DFT results

formula & case & functional & remark & parent bulk phase energy with the monoclinic (P21/c) bulk set to zero [meV per cation] \\
\hline
free-standing ZrO$_2$ slab (parent phase: tetragonal P42/nmc, orientation: (001), cation layers: 6) & indexed on a 3.6 × 3.6 × 5.2 Å cell, with 1 HF taken up on each face per 26 Å² cell & LDA on r2SCAN+rVV10 geometries & not checked against measurements & 54.7 \\